First-principles data

Crystal  Space group  System  Method  Remark  Result  experimental value
GaNiCo2N  P4/mmm, #123  -  r2SCAN meta-GGA  -  D(E) averaged from about 0.2 eV below to about 0.2 eV above EF 0.482 states/eV per atom; spin polarisation near the Fermi level -51.73 %; largest local spin magnetic moment μ_spin 1.003 μB  -
corundum-type Ti2O3  R-3c  -  DFT (PBEsol)  doubtful  D(E) averaged from about 0.2 eV below to about 0.2 eV above EF 0.413 states/eV per atom  -
ordered Sc0.6Ga0.4N  C2/m, #12  under biaxial strain of -2.25% in the (100) plane, other dimensions fixed  DFT (PBEsol)  -  mean distance to the closest neighbouring atom 2.125 Å; distance from scandium to the closest atom in its first coordination shell 2.141 Å; longest Sc bond length in the first coordination shell 2.226 Å  -
KScHf2O6  I-42m  -  r2SCAN meta-GGA  -  E_f -3.36 eV/atom  -
manganese selenide  I-4m2, #119  -  MACE-MPA-0+D3(BJ) (machine-learned potential)  doubtful  Voigt–Reuss–Hill shear modulus 9.50 GPa; VRH Young's modulus 26.28 GPa; Poisson's ratio (Hill) 0.383; longitudinal wave speed cL in a polycrystal 3.380 km/s; isotropic aggregate VS 1.470 km/s; ΘD (elastic) 168.4 K  MnSe (cubic, Fm-3m): Debye temperature 360 K
NbCrN2  P4/mmm, #123  ferromagnetic (100) planes stacked antiferromagnetically  DFT (PBEsol)  -  D(E) averaged from about 0.4 eV below to about 0.4 eV above EF 0.568 states/eV per atom; largest local spin magnetic moment μ_spin 2.201 μB; total energy with respect to the ferromagnetically initialized calculation 93.00 meV per Cr atom  -
Al2O3  Pnnm  at 4 GPa  DFT (PBEsol)  doubtful  direction-averaged hole mass mh (harmonic mean) 2.269 m_e  -
simple cubic arsenic  -  -  PET-OMat-S (machine-learned potential)  -  Voigt–Reuss–Hill shear modulus 31.91 GPa; VRH Young's modulus 84.24 GPa; elastic stiffness c11 174.9 GPa; elastic stiffness c12 29.63 GPa; elastic stiffness c44 17.03 GPa; Poisson's ratio (Hill) 0.320  As (R-3m): Young's modulus 39 GPa
antimony trichloride  P63, #173  -  PET-MAD-S 1.6+D3(BJ) (machine-learned potential)  -  V/N 30.5 Å^3/atom  -
SnHgS2  -  2D slab  HSE06 hybrid DFT  doubtful  ionisation energy 5.88 eV  -
Al12Mo2NbTa  Pmmm, #47  (001) biaxial strain, ε = +3%  DFT (PBEsol)  -  D(E) averaged from about 0.4 eV below to about 0.4 eV above EF 0.415 states/eV per atom; strain energy Es 24.92 meV atom⁻¹; half-trace of the in-plane stress tensor (compression negative) 8.359 GPa  -
GaInSe2Te  R3m, #160  under 2 GPa  PBE+D3(BJ)  -  unit-cell edge length a 3.931 Å; unit-cell parameter c 26.35 Å; ρ 6.640 g/cc; mean distance to the closest neighbouring atom 2.703 Å; distance from indium to the closest atom in its first coordination shell 2.672 Å; longest In bond length in the first coordination shell 2.876 Å  -